DFT results

LuBi₃O₄Br₄ (I4mm)
functional: HSE06+D3(BJ)
bulk modulus B: 47 GPa

intermetallic Pt₃Pd (Cmmm), keeping the Pt₃Cu lattice
functional: GGA-PBEsol
DOS within ~0.2 eV of EF: 1.709 states/eV per atom
average Fermi velocity: 3.509 10⁵ m/s
orientationally averaged unscreened plasma frequency: 8.173 eV
product of resistivity and electron mean free path, averaged over directions: 3.845 10⁻¹⁶ Ω m²

Sr₂IrH₅ (strontium iridium hydride) (I4mm), +3.6% uniaxial deformation along [001]
functional: r²SCAN
cell volume per atom: 14.2 Å3/atom

MgTi₂B₆ (magnesium titanium boride) (P6/mmm)
functional: PET-MAD-S 1.6 (machine-learned potential)
GH: 194.2 GPa
Hill-averaged Young's modulus: 420.2 GPa
c11: 463.5 GPa
c12: 33.17 GPa
c13: 38.63 GPa
c33: 366.4 GPa